We ran DFT (PBEsol) on HfPtPdAg [I-4m2] and found that its single-crystal elastic constant C13 is 163.6 GPa, its single-crystal elastic constant C33 is 291.8 GPa, its single-crystal elastic constant C44 is 104.6 GPa, its Poisson's ratio from the Hill-averaged bulk and shear moduli is 0.320, its aggregate compressional wave velocity VP is 4.484 km s⁻¹ and its shear sound speed (polycrystalline) is 2.306 km s⁻¹.
We ran DFT (PBEsol) on trigonal IrNaSe2 [P-3m1, No. 164] and found that its single-crystal elastic constant C13 is 36.99 GPa, its single-crystal elastic constant C33 is 72.13 GPa, its single-crystal elastic constant C44 is 24.88 GPa, its Poisson's ratio from the Hill-averaged bulk and shear moduli is 0.276, its aggregate compressional wave velocity VP is 3.772 km s⁻¹ and its shear sound speed (polycrystalline) is 2.097 km s⁻¹.
When tetragonal Sr3BaS4 [P4/mmm, No. 123] is calculated with DFT (PBEsol), the single-crystal elastic constant C13 is 18.15 GPa, the single-crystal elastic constant C33 is 116.9 GPa, the single-crystal elastic constant C44 is 23.28 GPa, the Poisson's ratio from the Hill-averaged bulk and shear moduli is 0.244, the aggregate compressional wave velocity VP is 4.878 km s⁻¹ and the shear sound speed (polycrystalline) is 2.839 km s⁻¹.
We ran HSE06 hybrid DFT on BaLiCu2 [R3m] and found that its single-crystal elastic constant C13 is 12.57 GPa, its single-crystal elastic constant C33 is 39.92 GPa, its single-crystal elastic constant C44 is 7.08 GPa, its Poisson's ratio from the Hill-averaged bulk and shear moduli is 0.323, its aggregate compressional wave velocity VP is 3.019 km s⁻¹ and its shear sound speed (polycrystalline) is 1.544 km s⁻¹.
When trigonal MgCa2S3 [P-3m1, No. 164] is calculated with DFT (PBEsol), the single-crystal elastic constant C13 is 41.25 GPa, the single-crystal elastic constant C33 is 118.7 GPa, the single-crystal elastic constant C44 is 47.85 GPa, the Poisson's ratio from the Hill-averaged bulk and shear moduli is 0.237, the aggregate compressional wave velocity VP is 6.769 km s⁻¹ and the shear sound speed (polycrystalline) is 3.974 km s⁻¹.
We ran HSE06 hybrid DFT on LuZnGa2 [P4/mmm] and found that its single-crystal elastic constant C13 is 42.15 GPa, its single-crystal elastic constant C33 is 150.4 GPa, its single-crystal elastic constant C44 is 62.06 GPa, its Poisson's ratio from the Hill-averaged bulk and shear moduli is 0.196, its aggregate compressional wave velocity VP is 4.203 km s⁻¹ and its shear sound speed (polycrystalline) is 2.585 km s⁻¹.
We ran DFT (PBEsol) on trigonal PbSrSeO6 [P312, No. 149] and found that its single-crystal elastic constant C13 is 48.18 GPa, its single-crystal elastic constant C33 is 99.46 GPa, its single-crystal elastic constant C44 is 36.41 GPa, its Poisson's ratio from the Hill-averaged bulk and shear moduli is 0.309, its aggregate compressional wave velocity VP is 4.869 km s⁻¹ and its shear sound speed (polycrystalline) is 2.558 km s⁻¹.
We ran DFT-LDA on rhombohedral Zn3MgS2Te2 [R3m, No. 160] and found that its single-crystal elastic constant C13 is 38.31 GPa, its single-crystal elastic constant C33 is 112.7 GPa, its single-crystal elastic constant C44 is 6.67 GPa, its Poisson's ratio from the Hill-averaged bulk and shear moduli is 0.381, its aggregate compressional wave velocity VP is 4.121 km s⁻¹ and its shear sound speed (polycrystalline) is 1.808 km s⁻¹.
When tetragonal TiAg2MgS4 [I-42m, No. 121] is calculated with DFT (PBEsol), the single-crystal elastic constant C13 is 58.93 GPa, the single-crystal elastic constant C33 is 73.10 GPa, the single-crystal elastic constant C44 is 13.74 GPa, the Poisson's ratio from the Hill-averaged bulk and shear moduli is 0.414, the aggregate compressional wave velocity VP is 4.561 km s⁻¹ and the shear sound speed (polycrystalline) is 1.748 km s⁻¹.
When tetragonal SnFr2Cl4 [I4/mmm, No. 139] is calculated with HISS, the single-crystal elastic constant C13 is 9.40 GPa, the single-crystal elastic constant C33 is 33.41 GPa, the single-crystal elastic constant C44 is 4.59 GPa, the Poisson's ratio from the Hill-averaged bulk and shear moduli is 0.322, the aggregate compressional wave velocity VP is 2.531 km s⁻¹ and the shear sound speed (polycrystalline) is 1.298 km s⁻¹.
When trigonal Al3GaIn2P6 [P3m1, No. 156] is calculated with DFT (PBEsol), the single-crystal elastic constant C13 is 41.10 GPa, the single-crystal elastic constant C33 is 162.1 GPa, the single-crystal elastic constant C44 is 32.74 GPa, the Poisson's ratio from the Hill-averaged bulk and shear moduli is 0.282, the hardness (Vickers, empirical estimate) is 6.051 GPa and the aggregate compressional wave velocity VP is 6.080 km s⁻¹.
We ran HSE06 hybrid DFT on tetragonal PdPtMg2 [P4/mmm, No. 123] and found that its single-crystal elastic constant C13 is 93.47 GPa, its single-crystal elastic constant C33 is 147.6 GPa, its single-crystal elastic constant C44 is 73.14 GPa, its Poisson's ratio from the Hill-averaged bulk and shear moduli is 0.287, its aggregate compressional wave velocity VP is 4.539 km s⁻¹ and its shear sound speed (polycrystalline) is 2.480 km s⁻¹.
When rhombohedral RhLiSe2 [R-3m, No. 166] is calculated with HSE06 hybrid DFT, the single-crystal elastic constant C13 is 33.33 GPa, the single-crystal elastic constant C33 is 67.75 GPa, the single-crystal elastic constant C44 is 16.42 GPa, the Poisson's ratio from the Hill-averaged bulk and shear moduli is 0.302, the aggregate compressional wave velocity VP is 3.990 km s⁻¹ and the shear sound speed (polycrystalline) is 2.127 km s⁻¹.
When trigonal SnSrP2O8 [P-3, No. 147] is calculated with HSE06 hybrid DFT, the single-crystal elastic constant C13 is 35.49 GPa, the single-crystal elastic constant C33 is 76.39 GPa, the single-crystal elastic constant C44 is 26.06 GPa, the Poisson's ratio from the Hill-averaged bulk and shear moduli is 0.241, the aggregate compressional wave velocity VP is 4.678 km s⁻¹ and the shear sound speed (polycrystalline) is 2.732 km s⁻¹.
When tetragonal HgLiRbTe2 [I-4m2, No. 119] is calculated with DFT (PBEsol), the single-crystal elastic constant C13 is 12.30 GPa, the single-crystal elastic constant C33 is 32.06 GPa, the single-crystal elastic constant C44 is 7.37 GPa, the Poisson's ratio from the Hill-averaged bulk and shear moduli is 0.291, the aggregate compressional wave velocity VP is 2.429 km s⁻¹ and the shear sound speed (polycrystalline) is 1.319 km s⁻¹.
We ran HSE06 hybrid DFT on rhombohedral Zr2GeC [R3m, No. 160] and found that its single-crystal elastic constant C13 is 86.94 GPa, its single-crystal elastic constant C33 is 283.3 GPa, its single-crystal elastic constant C44 is 95.59 GPa, its Poisson's ratio from the Hill-averaged bulk and shear moduli is 0.232, its aggregate compressional wave velocity VP is 6.431 km s⁻¹ and its shear sound speed (polycrystalline) is 3.799 km s⁻¹.
When tetragonal GaLaLi2O4 [I-42m, No. 121] is calculated with DFT (PBEsol), the single-crystal elastic constant C13 is 82.02 GPa, the single-crystal elastic constant C33 is 130.5 GPa, the single-crystal elastic constant C44 is 47.24 GPa, the Poisson's ratio from the Hill-averaged bulk and shear moduli is 0.312, the aggregate compressional wave velocity VP is 5.917 km s⁻¹ and the shear sound speed (polycrystalline) is 3.092 km s⁻¹.
When NiCuAs2 [P-3m1] is calculated with DFT (PBEsol), the single-crystal elastic constant C13 is 81.68 GPa, the single-crystal elastic constant C33 is 217.2 GPa, the single-crystal elastic constant C44 is 41.63 GPa, the Poisson's ratio from the Hill-averaged bulk and shear moduli is 0.360, the aggregate compressional wave velocity VP is 4.876 km s⁻¹ and the shear sound speed (polycrystalline) is 2.279 km s⁻¹.
When tetragonal GaAgZr2 [P4/mmm, No. 123] is calculated with DFT (PBEsol), the single-crystal elastic constant C13 is 101.4 GPa, the single-crystal elastic constant C33 is 174.8 GPa, the single-crystal elastic constant C44 is 80.24 GPa, the Poisson's ratio from the Hill-averaged bulk and shear moduli is 0.333, the aggregate compressional wave velocity VP is 4.696 km s⁻¹ and the shear sound speed (polycrystalline) is 2.351 km s⁻¹.
We ran DFT (PBEsol) on tetragonal GeSi7C8 [P-4m2, No. 115] and found that its single-crystal elastic constant C13 is 135.2 GPa, its single-crystal elastic constant C33 is 378.8 GPa, its single-crystal elastic constant C44 is 234.6 GPa, its Poisson's ratio from the Hill-averaged bulk and shear moduli is 0.173, its hardness (Vickers, empirical estimate) is 27.40 GPa and its aggregate compressional wave velocity VP is 11.29 km s⁻¹.
When tetragonal Mn2SrC2 [I4/mmm, No. 139] is calculated with HSE06 hybrid DFT, the single-crystal elastic constant C13 is 40.68 GPa, the single-crystal elastic constant C33 is 196.9 GPa, the single-crystal elastic constant C44 is 23.79 GPa, the max. atomic spin moment ms is 2.353 μ_B, the Poisson's ratio from the Hill-averaged bulk and shear moduli is 0.277 and the aggregate compressional wave velocity VP is 6.051 km s⁻¹.
We ran HSE06 hybrid DFT on tetragonal AlEuSr2 [P4mm, No. 99] and found that its single-crystal elastic constant C13 is 12.03 GPa, its single-crystal elastic constant C33 is 24.22 GPa, its single-crystal elastic constant C44 is 14.92 GPa, its max. atomic spin moment ms is 7.053 μ_B, its Poisson's ratio from the Hill-averaged bulk and shear moduli is 0.202 and its aggregate compressional wave velocity VP is 3.153 km s⁻¹.
When tetragonal YBaS2F [P4/mmm, No. 123] is calculated with DFT (PBEsol), the single-crystal elastic constant C13 is 20.50 GPa, the single-crystal elastic constant C33 is 173.6 GPa, the single-crystal elastic constant C44 is 22.41 GPa, the Poisson's ratio from the Hill-averaged bulk and shear moduli is 0.267, the aggregate compressional wave velocity VP is 5.258 km s⁻¹ and the shear sound speed (polycrystalline) is 2.964 km s⁻¹.
When tetragonal Cu3Nb [P4/mmm, No. 123] is calculated with DFT (PBEsol), the single-crystal elastic constant C13 is 144.3 GPa, the single-crystal elastic constant C33 is 211.9 GPa, the single-crystal elastic constant C44 is 106.0 GPa, the Poisson's ratio from the Hill-averaged bulk and shear moduli is 0.340, the aggregate compressional wave velocity VP is 5.249 km s⁻¹ and the shear sound speed (polycrystalline) is 2.584 km s⁻¹.
When trigonal CdPb2I6 [P-31m, No. 162] is calculated with rev-vdW-DF2, the single-crystal elastic constant C13 is 9.33 GPa, the single-crystal elastic constant C33 is 18.88 GPa, the single-crystal elastic constant C44 is 4.92 GPa and the Poisson's ratio from the Hill-averaged bulk and shear moduli is 0.312.
We ran DFT (PBEsol) on tetragonal PdK2H2 [I4/mmm, No. 139] and found that its single-crystal elastic constant C13 is 8.73 GPa, its single-crystal elastic constant C33 is 42.82 GPa, its single-crystal elastic constant C44 is 7.75 GPa, its Poisson's ratio from the Hill-averaged bulk and shear moduli is 0.266, its aggregate compressional wave velocity VP is 3.328 km s⁻¹ and its shear sound speed (polycrystalline) is 1.880 km s⁻¹.
When tetragonal ZnCaLi2Sb2 [P-4m2, No. 115] is calculated with DFT (PBEsol), the single-crystal elastic constant C13 is 24.42 GPa, the single-crystal elastic constant C33 is 68.15 GPa, the single-crystal elastic constant C44 is 12.13 GPa, the Poisson's ratio from the Hill-averaged bulk and shear moduli is 0.311, the aggregate compressional wave velocity VP is 3.831 km s⁻¹ and the shear sound speed (polycrystalline) is 2.006 km s⁻¹.
We ran DFT (PBEsol) on WC-type MoP and found that its single-crystal elastic constant C13 is 167.7 GPa, its single-crystal elastic constant C33 is 517.2 GPa, its single-crystal elastic constant C44 is 183.8 GPa, its Poisson's ratio from the Hill-averaged bulk and shear moduli is 0.246, its aggregate compressional wave velocity VP is 7.617 km s⁻¹ and its shear sound speed (polycrystalline) is 4.422 km s⁻¹.
We ran DFT (PBEsol) on rhombohedral GaNiZnBa [R3m, No. 160] and found that its single-crystal elastic constant C13 is 24.12 GPa, its single-crystal elastic constant C33 is 83.05 GPa, its single-crystal elastic constant C44 is 4.49 GPa, its direction-averaged Drude plasma frequency is 4.226 eV, its bare in-plane plasma frequency ωp,ab is 4.875 eV and its intraband plasma frequency ωp (E ∥ c) is 2.458 eV.
We ran DFT (PBEsol) on trigonal Zn5Cd3S5Se3 [P3m1, No. 156] and found that its single-crystal elastic constant C13 is 43.23 GPa, its single-crystal elastic constant C33 is 119.1 GPa, its single-crystal elastic constant C44 is 20.64 GPa, its Poisson's ratio from the Hill-averaged bulk and shear moduli is 0.335, its aggregate compressional wave velocity VP is 4.466 km s⁻¹ and its shear sound speed (polycrystalline) is 2.225 km s⁻¹.
We ran DFT (PBEsol) on tetragonal PdNiTi2 [P4mm, No. 99] and found that its single-crystal elastic constant C13 is 133.4 GPa, its single-crystal elastic constant C33 is 230.3 GPa, its single-crystal elastic constant C44 is 81.09 GPa and its Poisson's ratio from the Hill-averaged bulk and shear moduli is 0.357.
We ran HSE06 hybrid DFT on rhombohedral CuBa2Si [R3m, No. 160] and found that its single-crystal elastic constant C13 is 2.72 GPa, its single-crystal elastic constant C33 is 24.85 GPa, its single-crystal elastic constant C44 is 1.01 GPa and its Poisson's ratio from the Hill-averaged bulk and shear moduli is 0.312.